Calculations on SnTe<sub>5</sub> (tin telluride) (space group P2/m) with GGA-PBEsol (remark: without LO-TO splitting) yield a highest zone-center phonon frequency of 138 cm⁻¹.
Calculations on the (0 1 0) face of Y-Rh-Pd compound Y<sub>6</sub>Rh<sub>5</sub>Pd (space group Cmmm) (14.4-Å-thick slab) with HISS yield a density of states within about 0.2 eV of the Fermi level of 0.456 states/eV per atom.
With r2SCAN+D3(BJ)-ATM, we obtain for C<sub>i</sub><sup>0</sup> in Ti-Rh compound Ti<sub>4</sub>Rh<sub>3</sub> (space group R-3) (28-atom supercell, Rh-rich conditions) a formation energy of -0.37 eV.
Calculations on Bi substituting for Sn (site 1 of 3) in Ba2CuZn3Sn4 (space group C222) (1 in 12) with PET-MAD-S 1.6 (machine-learned potential) yield a substitution energy of 0.10 eV.
With SevenNet-0 (machine-learned potential), we obtain for C<sub>N</sub> (site 4 of 5) in Sc<sub>3</sub>GaAlN<sub>5</sub> (scandium gallium aluminum nitride) (space group R3m) (1-in-20 replacement) a substitution energy of 2.76 eV.
Calculations on Va<sub>Pb</sub><sup>0</sup> in At<sub>2</sub>Cl<sub>2</sub>Cs<sub>2</sub>Pb (space group I4/mmm) (simulation box of 35 atoms) with r²SCAN (remark: doubtful: the moment doesn't fit the electron count, so bands are partly filled on this k-mesh) yield a net spin moment of the cell of 1.5 μB and a largest spin moment on one atom of 0.095 μB.
With r²SCAN, we obtain for a neutral Y-on-In antisite in Y3PtAu2In3 (space group P31m) (27-atom cell) a density of states within about 0.4 eV of the Fermi level of 0.489 states/eV per atom.
Calculations on the (1 1 0) face of Mn-Pt-Cu-Al compound MnPtCuAl (space group F-43m) (4.2-Å-thick slab) with PBEsol+SOC (remark: doubtful) yield a density of states within about 0.2 eV of the Fermi level of 0.601 states/eV per atom.
Calculations on a (0001)-oriented slab of Cu-Sn compound Cu<sub>2</sub>Sn<sub>3</sub> (slab thickness of about 8 Å) with SG4 yield a work function of 3.89 eV.
With HSE, we obtain for Ru substituting for Ca in CaWO4 (space group I41/a) (10% Ru) a calculated widest gap near the Fermi level of 2.869 eV, a calculated gap between filled and empty levels of 2.869 eV, a net spin moment of the cell of 4 μB and a largest spin moment on one atom of 3.289 μB.
With rev-vdW-DF2, we obtain for the (100) surface of RuPS (space group P21/c) (10.7 Å film) (remark: doubtful: it includes the strain energy of another functional's geometry) a surface energy of 1.55 J/m².
With HSE, we obtain for a (100) film of BaMnN3 (about 8 Å thick (on the ordered crystal's own axes), with Tc for the outermost Mn) a work function of 3.85 eV.
Calculations on the (11-20) face of Co-Pd-Ni compound CoPdNi<sub>2</sub> (space group P-6m2) (6.4-Å-thick slab) with HSE yield a calculated band gap of 0.00 eV.
Calculations on Ag<sub>Ti</sub> in geikielite (magnesium titanium trioxide) (1-in-8 replacement) with LAK yield a net spin moment of the cell of 1 μB and a largest spin moment on one atom of 0.350 μB.
Calculations on a neutral H interstitial in TiWMn4 (space group F-43m) (24-atom cell) with r2SCAN+SOC yield a density of states within about 0.4 eV of the Fermi level of 1.242 states/eV per atom.
With HSE, we obtain for Y<sub>4</sub>Ni<sub>2</sub>SnGe<sub>4</sub> (yttrium nickel tin germanide) (space group P-1) a density of states within about 0.4 eV of the Fermi level of 0.302 states/eV per atom.
With BEEF-vdW, we obtain for O<sub>Se</sub> in chalcopyrite silver aluminum diselenide (1-in-16 replacement) (remark: doubtful: it includes the strain energy of another functional's geometry) a substitution energy of -2.40 eV.
With r²SCAN, we obtain for Va<sub>Bi</sub><sup>0</sup> in Ca-Bi compound CaBi (space group P4/mmm) (simulation box of 32 atoms) a density of states within about 0.4 eV of the Fermi level of 0.336 states/eV per atom.
Calculations on GeNi<sub>5</sub>Pt<sub>3</sub>Si<sub>3</sub> (space group Pm) with PBEsol+U yield a density of states within about 0.4 eV of the Fermi level of 0.218 states/eV per atom.
With GGA-PBEsol, we obtain for the Y-Au-Al compound YAu<sub>2</sub>Al<sub>2</sub> (space group I4/mmm) a density of states within about 0.2 eV of the Fermi level of 0.498 states/eV per atom.
With PET-OMat-S (machine-learned potential), we obtain for Au substituting for Ni in Ti3Ni4Ge2Si2 (space group C2/m) (1 in 12) a substitution energy of 1.39 eV.
With r2SCAN+SOC, we obtain for the (0 1 0) face of In-Sn compound In<sub>4</sub>Sn<sub>5</sub> (space group C2/m) (7.2-Å-thick slab) (remark: doubtful) a density of states within about 0.2 eV of the Fermi level of 0.315 states/eV per atom.
Calculations on a (100)-oriented slab of Rh-Ni compound RhNi<sub>3</sub> (~8 Å slab cut parallel to {0001} of the hexagonal parent structure, with Fe occupying the outermost Ni sites) with GGA-PBEsol yield a net magnetic moment of 1.44 μB per atom.
With PET-OMat-S (machine-learned potential), we obtain for a neutral Rh-on-Zn antisite in Sr2Rh3Zn (space group R-3m) (24-atom cell, from the pure elements) a formation energy of 0.40 eV.
With vdW-DF-cx, we obtain for the (110) surface of Ca3Mg4 (space group I4/mmm) (7.9 Å film) a work function of 2.17 eV.
With MACE-MPA-0 (machine-learned potential), we obtain for Sn<sub>Ga</sub> (10-fold site) in La-Ga-Al compound La<sub>3</sub>Ga<sub>3</sub>Al<sub>8</sub> (space group Immm) (1-in-9 replacement) a substitution energy of 0.33 eV.
With GGA-PBEsol, we obtain for the (11-20) surface of In4P2AsSb (space group P3m1) (10.7 Å film) a surface energy of 0.44 J/m².
Calculations on caesium silver iron chloride double perovskite with r²SCAN (remark: not the ground state; doubtful) yield a mean electron effective mass of 8.26 electron masses.
With r²SCAN, we obtain for N<sub>O</sub> (site 1 of 2) in BrH<sub>4</sub>ILi<sub>2</sub>O<sub>2</sub> (space group Pmm2) (1-in-8 replacement) a calculated widest gap near the Fermi level of 3.211 eV and a calculated gap between filled and empty levels of 1.132 eV.
Calculations on the (1 0 0) face of Ta-Co-Al compound TaCo<sub>2</sub>Al<sub>5</sub> (space group I4/mmm) (3.9-Å-thick slab) with PBEsol+DMFT yield a largest lasting moment of a d shell in the paramagnet of 0.556 μB, a largest instantaneous moment of a d shell of 1.440 μB and a mass enhancement of the quasiparticles of 1.572.
With SOGGA, we obtain for a (0001) slab of Au1 Pt2 Te3 (space group P-3m1) (film 10.2 angstroms in thickness) (remark: doubtful: it includes the strain energy of another functional's geometry) a surface energy of 0.36 J/m².
Calculations on the (100) surface of HgGeSe (space group P21/m) (15.7 Å film) with HSE (remark: doubtful) yield a work function of 4.11 eV.